Computed values

With r2SCAN shifted to the HSE06 gap + SOC, we obtain for Na6PbI8 (space group Fm-3m) a direct optical absorption onset E_onset at 10 μm⁻¹ of 3.52 eV, a direct contribution to the absorption coefficient at 589 nm of 0.00 per μm and a theoretical maximum power conversion efficiency of a 0.5 μm thick solar cell from direct absorption of 1.1 %.
With r2SCAN+rVV10 shifted to the HSE06 gap, we obtain for C18H12F4 (space group P-1) a direct optical absorption onset E_onset at 10 μm⁻¹ of 2.25 eV, a direct contribution to the absorption coefficient at 589 nm of 0.00 per μm and a theoretical maximum power conversion efficiency of a 0.5 μm thick solar cell from direct absorption of 15.9 %.
With r2SCAN+rVV10 shifted to the HSE06 gap, we obtain for Au2Se (space group Pn-3m) a direct optical absorption onset E_onset at 10 μm⁻¹ of 3.69 eV, a direct contribution to the absorption coefficient at 589 nm of 0.00 per μm and a theoretical maximum power conversion efficiency of a 0.5 μm thick solar cell from direct absorption of 1.4 %.
Calculations on SrLaFeTiO6 (space group F-43m) with r2SCAN+U shifted to the HSE06 gap yield a direct optical absorption onset E_onset at 10 μm⁻¹ of 4.54 eV, a direct contribution to the absorption coefficient at 589 nm of 0.00 per μm and a theoretical maximum power conversion efficiency of a 0.5 μm thick solar cell from direct absorption of 1.2 %.